Q: What does LDA give for trigonal ordered Hf0.5Zr0.5S2 in P-3m1 (under uniaxial strain of -1.6% in the [1-100] direction)?
A: The CBM effective mass is 0.49 m0.

Task: estimate the LDA result for tetragonal YSi2TaO8 in I-4m2.
Answer: CBM effective mass 1.85 m0

Q: What does PW91 give for monoclinic PbBa2GeF12 in C2/m (under uniaxial strain of -3% in the [010] direction)?
A: The CBM effective mass is 1.33 m0.

Task: estimate the PBEsol result for monoclinic HfSiO4 in P2 (under uniaxial strain of -0.75% in the [010] direction).
Answer: CBM effective mass 0.61 m0